| Formula | Space group | Method | Softest optical mode frequency at q = 0 (negative if unstable) [cm⁻¹] |
|---|---|---|---|
| Co3Pd | C2/m, #12 | MEAM (force field) | 122.2 |
| La2ScAlO6 | P4/mmm, #123 | MACE-MPA-0 (machine-learned potential) | -94.86 |
| CdHgZn2Te4 | P3m1 | Stillinger-Weber (force field) | 32.23 |
| Pd3Co3Sn2 | R-3m, #166 | PET-OMat-S (machine-learned potential) | 57.87 |